Computed values

[r2SCAN+rVV10 and r2SCAN] CuAu-ordered Ga2SbAs in P-4m2, tetragonal: average electronic dielectric constant = 14.24